Q: What does DFT-PBEsol give for rhombohedral TiSn3S6Se2 (#166)?
A: The onset of strong absorption (10 per μm) is 1.090 eV, the reflectance at 589 nm is 32.95 %, the refractive index at 589 nm is 3.224, the extinction coefficient at 589 nm is 1.181, the refractive index at 193 nm is 1.744 and the extinction coefficient at 193 nm is 2.278.

Q: What does hybrid DFT (HSE06) give for monoclinic ordered Al1.5Ga2.5C3 (#6)?
A: The onset of strong absorption (10 per μm) is 3.584 eV, the reflectance at 589 nm is 25.61 %, the refractive index at 589 nm is 3.049, the extinction coefficient at 589 nm is 0.004, the refractive index at 193 nm is 2.622 and the extinction coefficient at 193 nm is 2.153.

Q: What does PBEsol+D3(BJ) give for triclinic ordered Mg0.8Zn0.2S0.2Te0.4Se0.4 (#1)?
A: The onset of strong absorption (10 per μm) is 3.243 eV, the reflectance at 589 nm is 22.06 %, the refractive index at 589 nm is 2.771, the extinction coefficient at 589 nm is 0.020, the refractive index at 193 nm is 2.047 and the extinction coefficient at 193 nm is 1.965.

Q: What does rev-vdW-DF2 give for monoclinic HfSSe (#11)?
A: The onset of strong absorption (10 per μm) is 1.591 eV, the reflectance at 589 nm is 45.05 %, the refractive index at 589 nm is 3.974, the extinction coefficient at 589 nm is 2.046, the refractive index at 193 nm is 2.125 and the extinction coefficient at 193 nm is 2.058.